When Al (Fm-3m) is measured, the shear modulus is 26.5 GPa (298 K), the Young's modulus is 71 GPa (in tension), the Poisson's ratio is 0.33 (cast) and the longitudinal speed of sound is 6.42 km/s (approximate). Calculations on Al (space group Fm-3m, #225) with r2SCAN yield a density of states within about 0.2 eV of the Fermi level of 0.347 states/eV per atom, a mean Fermi velocity of 15.34 10⁵ m/s, a shear modulus (Hill average) of 45.04 GPa, a Young's modulus (Hill average) of 116.3 GPa, a Poisson's ratio (Hill average) of 0.291 and a longitudinal speed of sound in a polycrystal of 7.368 km/s. With LDA, we obtain for PtOTe (space group P3m1, #156) (remark: doubtful) a density of states within about 0.2 eV of the Fermi level of 0.094 states/eV per atom. Calculations on Sn2Cu3Ag3 (space group Pmm2, #25) with PBE yield a density of states within about 0.2 eV of the Fermi level of 0.272 states/eV per atom. Calculations on Al2AgCo (space group P4/mmm, #123) (biaxially strained by -2% in the (001) plane) with PBEsol yield a density of states within about 0.2 eV of the Fermi level of 0.365 states/eV per atom, a spin polarisation near the Fermi level of 17.29 %, a largest spin moment on one atom of 0.442 μB and a mean in-plane stress, positive in tension of -3.017 GPa.